Calculated properties

r2SCAN predicts that Pd3Au4Bi [I4/mmm] has a shear modulus of 20.8 GPa, a Young's modulus of 59.3 GPa, a Poisson ratio of 0.43, a density of 15.4 g/cm³, a hydrostatic bulk modulus of 138 GPa and a universal anisotropy index of 0.66.

r2SCAN+U gives Mg2FeF6 [P42/mnm] a shear modulus of 45.5 GPa, a Young's modulus of 120 GPa, a Poisson ratio of 0.31, a density of 3.56 g/cm³, a hydrostatic bulk modulus of 107 GPa and a universal anisotropy index of 1.4.

r2SCAN predicts that K2Zn3O4 [C2/c] has a shear modulus of 30.0 GPa, a Young's modulus of 77.1 GPa, a Poisson ratio of 0.29, a density of 4.31 g/cm³, a hydrostatic bulk modulus of 59.3 GPa and a universal anisotropy index of 0.30.

r2SCAN predicts that MgTa4Ru5 [P4/mmm] has a shear modulus of 77.7 GPa, a Young's modulus of 208 GPa, a Poisson ratio of 0.34, a density of 13.3 g/cm³, a hydrostatic bulk modulus of 210 GPa and a universal anisotropy index of 0.48.